Simulation summary

According to r²SCAN, ScZr$_{2}$Ga (space group #123) has a mean atomic volume of 20 Å³/atom.
According to r2SCAN+rVV10, LiMgBeAlTe$_{4}$ (space group #82) has a mean atomic volume of 28 Å³/atom.
At the r2SCAN+U level, Ba7Cu4HgIr4O24 (space group P2) shows a mean atomic volume of 13 Å³/atom.
According to r²SCAN, WRu$_{2}$Os (space group #40) has a mean atomic volume of 14 Å³/atom.
According to r²SCAN, Zr2MoCN (space group P4/nmm) has a mean atomic volume of 13 Å³/atom.
At the r2SCAN+rVV10 level, NaTaW2N4 (space group P6_3/mmc, No. 194) shows a mean atomic volume of 11 Å³/atom.
According to r2SCAN+rVV10, HgWSe$_{2}$ (space group #194) has a mean atomic volume of 23 Å³/atom.
According to r²SCAN, Mo$_{3}$CH$_{3}$ (space group #156) has a mean atomic volume of 8 Å³/atom.
At the PBEsol level, Ta$_{3}$CrC$_{4}$ (space group #221) shows a mean atomic volume of 11 Å³/atom.
According to r2SCAN+rVV10, BaGe(BO$_{3}$)$_{2}$ (space group #148) has a mean atomic volume of 12 Å³/atom.
According to r²SCAN, In17RuMo2SbO36 (space group P1) has a mean atomic volume of 12 Å³/atom.
At the r2SCAN+rVV10 level, Zn$_{2}$SnSiN$_{4}$ (space group #31) shows a mean atomic volume of 12 Å³/atom.
At the r2SCAN+rVV10 level, MgCdGe2P4 (space group I-4) shows a mean atomic volume of 22 Å³/atom.
At the r2SCAN+rVV10 level, NaSr$_{4}$GaAs$_{2}$Te$_{3}$ (space group #14) shows a mean atomic volume of 31 Å³/atom.
At the r2SCAN+U level, MnTi$_{2}$O$_{6}$ (space group #70) shows a mean atomic volume of 11 Å³/atom.
At the r²SCAN level, KTi3Mo10S26 (space group P-6, No. 174) shows a mean atomic volume of 24 Å³/atom.